Computed values

We ran r2SCAN on a Ga atom (bonded to 4 O; 2.99 Å from the defect) at interstitial H (charge -1; as H on metal; nearest metals Zn at 1.6 Å, Zn at 1.6 Å, Ga at 2.7 Å, Ga at 3.0 Å and Ga at 3.4 Å) in amorphous Ga-Zn oxide (Ga:Zn = 1:1) (remark: not checked against measurements; a learned potential made the glass; usually not the lowest form at this charge; includes a lasting rearrangement of the glass; without the cell's charged background, about 0.2 eV higher per unit of positive charge; with the core hole its sign may differ) and found that its initial-state Ga 1s core-level shift (CLS) from the mean Ga binding energy in the defect-free film is 0.10 eV and its initial-state Ga 1s core-level shift (CLS) from the same atom's binding energy in the pristine structure is 0.11 eV.
When a Ga atom (bonded to 5 O; to 4 O without the defect; 2.37 Å from the defect) at interstitial H (charge -1; as a hydroxyl; nearest metals Ga at 2.4 Å, Ga at 2.7 Å, In at 2.7 Å, Ga at 2.8 Å and In at 3.2 Å) in amorphous In-Ga mixed oxide with a molar In-to-Ga ratio of 1:5 is calculated with r2SCAN (remark: not checked against measurements; a learned potential made the glass; it may ionize in a larger cell; metals trap two of the electrons, and in HSE06 such forms are almost never as stable as charge +1; without the cell's charged background, about 0.2 eV higher per unit of positive charge; with the core hole its sign may differ), the initial-state Ga 1s core-level shift (CLS) from the mean Ga binding energy in the defect-free film is -0.14 eV and the initial-state Ga 1s core-level shift (CLS) from the same atom's binding energy in the pristine structure is 0.09 eV.
When a Ga atom (bonded to 5 O; 3.28 Å from the defect) at interstitial H (charge -1; as H on metal; nearest metals Ga at 1.5 Å, Ga at 2.6 Å, Ga at 2.6 Å, In at 2.9 Å and Zn at 3.2 Å) in a-InGaZnO (In:Ga:Zn = 1:4:1) is calculated with r2SCAN (remark: not checked against measurements; a learned potential made the glass; usually not the lowest form at this charge; includes a lasting rearrangement of the glass; without the cell's charged background, about 0.2 eV higher per unit of positive charge; with the core hole its sign may differ), the initial-state Ga 1s core-level shift (CLS) from the mean Ga binding energy in the defect-free film is -0.23 eV and the initial-state Ga 1s core-level shift (CLS) from the same atom's binding energy in the pristine structure is -0.29 eV.
We ran r2SCAN on a Ga atom (bonded to 4 O; 3.51 Å from the defect) at an O vacancy holding two H (charge 0; as two H on metals; the missing O was bonded to 2 In and 1 Ga; nearest metals Ga at 1.8 Å, In at 2.1 Å, In at 2.5 Å, Ga at 3.0 Å and Zn at 3.0 Å) in a-InGaZnO (In:Ga:Zn = 2:3:1) (remark: not checked against measurements; a learned potential made the glass; with the core hole its sign may differ) and found that its initial-state Ga 1s core-level shift (CLS) from the mean Ga binding energy in the defect-free film is -0.33 eV and its initial-state Ga 1s core-level shift (CLS) from the same atom's binding energy in the pristine structure is 0.17 eV.
We ran r2SCAN on a Ga atom (bonded to 4 O; 3.81 Å from the defect) at an O vacancy (charge 0; the missing O was bonded to 3 Ga; nearest metals Ga at 1.5 Å, Ga at 1.8 Å, Ga at 2.4 Å, Zn at 3.2 Å and Ga at 3.5 Å) in amorphous Ga-Zn mixed oxide with a molar Ga-to-Zn ratio of 5:1 (remark: not checked against measurements; a learned potential made the glass; with the core hole its sign may differ) and found that its initial-state Ga 1s core-level shift (CLS) from the mean Ga binding energy in the defect-free film is -0.15 eV and its initial-state Ga 1s core-level shift (CLS) from the same atom's binding energy in the pristine structure is -0.18 eV.
When a Ga atom (bonded to 4 O; to 5 O without the defect; 2.81 Å from the defect) at interstitial H (charge -1; as H on metal; nearest metals Ga at 1.5 Å, Ga at 2.6 Å, Ga at 2.8 Å, Ga at 3.4 Å and Zn at 3.4 Å) in a-InGaZnO (In:Ga:Zn = 1:2:1) is calculated with r2SCAN (remark: not checked against measurements; a learned potential made the glass; usually not the lowest form at this charge; includes a lasting rearrangement of the glass; without the cell's charged background, about 0.2 eV higher per unit of positive charge; with the core hole its sign may differ), the initial-state Ga 1s core-level shift (CLS) from the mean Ga binding energy in the defect-free film is 0.23 eV and the initial-state Ga 1s core-level shift (CLS) from the same atom's binding energy in the pristine structure is 0.31 eV.
When a Ga atom (bonded to 4 O; 3.96 Å from the defect) at interstitial H (charge +1; as a hydroxyl; nearest metals Zn at 2.4 Å, In at 2.5 Å, Zn at 2.6 Å, Ga at 2.8 Å and Zn at 3.5 Å) in a-InGaZnO (In:Ga:Zn = 1:3:2) is calculated with r2SCAN (remark: not checked against measurements; a learned potential made the glass; without the cell's charged background, about 0.2 eV higher per unit of positive charge; with the core hole its sign may differ), the initial-state Ga 1s core-level shift (CLS) from the mean Ga binding energy in the defect-free film is -0.11 eV and the initial-state Ga 1s core-level shift (CLS) from the same atom's binding energy in the pristine structure is 0.00 eV.
We ran r2SCAN on a Ga atom (bonded to 4 O; 3.80 Å from the defect) (the higher in shift of 2 such) at interstitial H (charge +1; as a hydroxyl; nearest metals Ga at 2.4 Å, Ga at 2.4 Å, Ga at 2.5 Å, Ga at 2.5 Å and Ga at 2.6 Å) in Ga2O3 with an amorphous structure (remark: not checked against measurements; a learned potential made the glass; without the cell's charged background, about 0.2 eV higher per unit of positive charge; with the core hole its sign may differ) and found that its initial-state Ga 1s core-level shift (CLS) from the mean Ga binding energy in the defect-free film is 0.14 eV and its initial-state Ga 1s core-level shift (CLS) from the same atom's binding energy in the pristine structure is 0.16 eV.